We ran HSE06 on an interstitial nickel atom (Ni_i) in alpha-alumina (space group R-3c, #167) (charge +1, spin 1/2, about Ci symmetry, nucleus: Ni with 6 O at 2.01 to 2.13 Å and 2 Al at 2.18 Å, part of the defect and with the most spin) (remark: not checked against measurements) and found that its CQ(⁶¹Ni) is -84.6 MHz and its η is 0.25.

When a substitutional nickel impurity at the hafnium site (Ni_Hf) in hafnium silicate (HfSiO4) (space group I4_1/amd, #141) (charge -2, spin 1, about C2v symmetry, nucleus: Ni with 6 O at 2.07 to 2.20 Å, part of the defect and with the most spin) is calculated with DD-PBE0 on HSE06 geometries (remark: not checked against measurements), the CQ(⁶¹Ni) is -14.0 MHz.